Q: What does GGA-PBEsol give for Hf1 In1 Zr1 (space group P4/nmm, No. 129) (-3.6% equibiaxial strain in (110)) (remark: without LO-TO splitting)?
A: The maximum zone-center phonon frequency (no LO-TO splitting) is 226 1/cm.

Q: What does r²SCAN give for Ca3S2BrCl (space group Cm) (remark: without LO-TO splitting)?
A: The maximum zone-center phonon frequency (no LO-TO splitting) is 285 1/cm.

Task: estimate the HSE result for cubic BaMoO₃ (uniaxially strained by -3% along [111], zero transverse strain) (remark: without LO-TO splitting).
Answer: maximum zone-center phonon frequency (no LO-TO splitting) 596 1/cm

Task: estimate the LDA result for C1 Ge4 Si1 (space group P3m1, No. 156) (remark: without LO-TO splitting).
Answer: maximum zone-center phonon frequency (no LO-TO splitting) 653 1/cm